{"formula": "triclinic Bi6CaO20P4", "sg": "P-1, No. 2", "xc": "hybrid DFT (HSE06)", "calculated smallest direct gap [eV]": 4.96, "calculated energy gap including spin-orbit interaction [eV]": 4.40, "volumetric mass density [g/cc]": 6.80, "signed distance to the hull of all other phases (positive above) [meV atom⁻¹]": -20}
{"formula": "orthorhombic Am2MnN3", "sg": "Immm, No. 71", "case": "(101) face", "xc": "DFT (r2SCAN)", "vacuum work function [eV]": 2.30}